DFT results

Within DFT (PBEsol), titanium orthosilicate (TiSiO₄) in Pnc2 (-3% biaxial strain parallel to (001)) is found to have a calculated smallest direct gap of 2.848 eV. Within r2SCAN meta-GGA, CN₂Nb₃ in Immm is found to have a calculated band gap of 0.00 eV.